DFT results

crystal	system	method	remark	core-level Ru 3d5/2 binding energy (from the Fermi level, calibrated to one measured line) [eV]	core-level Ru 3d5/2 binding-energy shift (relative to the substrate's own line) [eV]	initial-state part of the Ru 3d5/2 shift (relative to the substrate's own line) [eV]	final-state (screening) part of the Ru 3d5/2 shift (relative to the substrate's own line) [eV]
Ru(0001) (clean surface)	surface Ru atom (bonded to 9 Ru, and to O of the adsorbate; level with the adsorbate-free surface's top heavy atom; one of 5 alike) beside reacted MeSO3H (split into CH3O2S (on Ru) and OH (on Ru)), adsorbate coverage of 0.99 per nm²	r2SCAN ΔSCF on r2SCAN+rVV10 geometries	its lab check passed, but had no case like this; other products may be lower	279.79	-0.21	-0.14	-0.07